formula; space group; method; calculated band gap [eV]
In3AlNP3; P3m1; HSE; 0.00